crystal	case	method	remark	result
otherwise H-covered Si(001)-2×1	band of the Ge-H stretch of GeH bonded to two Si (one mode per cell) at the reacting site after the step Cl* + H* → HCl(g) (with both atoms from the first of two neighbouring top atoms that aren't dimerised (SiH-Cl and GeH-H); each site atom also has an outer H), 2.4 nm² cell	r²SCAN+rVV10	the product may have lower forms	ω_harm 2062 cm^-1; anharmonic wavenumber estimated from a Morse potential 1982 cm^-1; harmonic freq. (deuterated, H → D) 1468 cm^-1
α-cristobalite SiO2(101) with 4.9 single silanols per nm²	band of the Si-O stretch of OH bonded to Si (mixed with the motion of the slab's own bonds; one mode per cell) at the reacting site after the step O-HfCl3* + N2H4 → O-HfCl2(NHNH2)* + HCl (earlier: HfCl4 binds at O-H and loses Cl as HCl), 1.6 nm² cell	rev-vdW-DF2	such values missed their lab check in r2SCAN+rVV10; the product may have lower forms	ω_harm 927 cm^-1